We ran PBE+D3(BJ) on the MgO (110) surface (22.5 Å slab) (remark: doubtful: it includes the strain energy of another functional's geometry) and found that its surface energy is 2.67 J/m2. Measurements on MgO (Fm-3m) find a mean surface energy of 1 J/m² (298 K, in vacuum).
We ran PET-OMAD-S (machine-learned potential) on the Sn8AuPd (010) surface (space group C222) (17.4 Å slab) and found that its surface energy is 0.40 J/m2.
When the (100) surface of IrO2 (space group P42/mnm) (11.4 Å film) is calculated with RPBE (remark: doubtful: it includes the strain energy of another functional's geometry), the surface energy is 1.62 J/m2.
We ran PBE on the epsilon-FeSi (001) surface (space group P2_13) (4.4 Å slab) (remark: doubtful: it includes the strain energy of another functional's geometry) and found that its surface energy is 2.39 J/m2.
When the TaGeC2 (10-10) surface (space group P6_3mc) (8.4 Å slab) is calculated with PBE (remark: doubtful: it includes the strain energy of another functional's geometry), the surface energy is 1.51 J/m2.
When the InZnScO4 (11-20) surface (space group R3m) (6.9 Å slab) is calculated with MACE-MPA-0 (machine-learned potential), the surface energy is 0.98 J/m2.
When the Ni3CoSi2 (010) surface (space group P2_1/m) (5.5 Å slab) is calculated with LDA, the surface energy is 2.74 J/m2.
We ran optB88-vdW on the (11-20) surface of Pb2SSe (space group P3m1) (10.4 Å film) (remark: doubtful: it includes the strain energy of another functional's geometry) and found that its surface energy is 0.60 J/m2.
We ran r2SCAN on the (110) surface of TiFe (space group Pm-3m) (12.4 Å film) and found that its surface energy is 2.93 J/m2.
When the TaTe4 (110) surface (space group P4/mcc) (18.8 Å slab) is calculated with PBEsol (remark: doubtful: it includes the strain energy of another functional's geometry), the surface energy is 0.28 J/m2.
When the (0001) surface of beta-Si3N4 (space group P63/m) (5.9 Å film) is calculated with LDA (remark: doubtful: it includes the strain energy of another functional's geometry), the surface energy is 3.00 J/m2. When Si3N4 (phase not stated) is measured, the mean surface energy is 1.8 J/m² (powder, clean, not oxidised).
When the (010) surface of NbW (space group Cmme) (9.1 Å film) is calculated with LDA (remark: doubtful: it includes the strain energy of another functional's geometry), the surface energy is 3.08 J/m2.